Task: estimate the DFT-PBEsol result for ordered Ga$_{0.5}$Al$_{0.5}$N (No. 123).
Answer: calculated bandgap 1.05 eV